non-crystalline 82.4SiO2–17.6La2O3 (mol%)
functional: HSE06 hybrid DFT
remark: a learned potential made the glass
calculated bandgap with tail states: 5.97 eV

amorphous Al44Y29Si27 oxide
functional: HSE06 hybrid DFT
remark: a learned potential made the glass
calculated bandgap with tail states: 5.60 eV

non-crystalline Si0.94Al0.06O1.716N0.17
functional: HSE06 hybrid DFT
remark: a learned potential made the glass
calculated bandgap with tail states: 5.14 eV

non-crystalline 61.1SiO2–25.7La2O3–13.2Al2O3 (mol%)
functional: HSE06 hybrid DFT
remark: a learned potential made the glass
calculated bandgap with tail states: 5.62 eV

non-crystalline Si0.87Al0.13O1.336N0.399
functional: HSE06 hybrid DFT
remark: a learned potential made the glass
calculated bandgap with tail states: 5.07 eV

non-crystalline 35.7Al2O3–57.1SiO2–7.1La2O3 (mol%)
functional: HSE06 hybrid DFT
remark: a learned potential made the glass
calculated bandgap with tail states: 5.70 eV

amorphous Si oxynitride with 20% N
functional: HSE06 hybrid DFT
remark: a learned potential made the glass
calculated bandgap with tail states: 4.84 eV

non-crystalline Si0.61Mg0.39O0.926N0.456
functional: r2SCAN meta-GGA
remark: a learned potential made the glass
calculated bandgap with tail states: 3.44 eV

non-crystalline 75.8SiO2–21.1Ta2O5–3.1Al2O3 (mol%)
functional: HSE06 hybrid DFT
remark: a learned potential made the glass
calculated bandgap with tail states: 4.97 eV

amorphous Si74Al26 oxide
functional: r2SCAN meta-GGA
remark: a learned potential made the glass
calculated bandgap with tail states: 4.79 eV

amorphous Si78Y22 oxynitride with 32% N
functional: HSE06 hybrid DFT
remark: a learned potential made the glass
calculated bandgap with tail states: 4.67 eV

non-crystalline 77.3SiO2–22.7Al2O3 (mol%)
functional: r2SCAN meta-GGA
remark: a learned potential made the glass
calculated bandgap with tail states: 4.86 eV

non-crystalline SiO1.66N0.226
functional: r2SCAN meta-GGA
remark: a learned potential made the glass
calculated bandgap with tail states: 4.61 eV